{"formula": "SnGe", "sg": "Pmma", "xc": "PBE+D3(BJ)", "remark": "doubtful", "density of states N(E) averaged over approximately EF ± 0.2 eV [states/eV per atom]": 0.099}